First-principles data

At the r²SCAN+rVV10 level, an B atom at an interstitial site inside a suspended 2H-WSe<sub>2</sub> monolayer (remark: the same atoms are lower as another defect; not checked against measurements) shows a binding energy of the free neutral atom to the sheet (positive if bound) of 3.27 eV.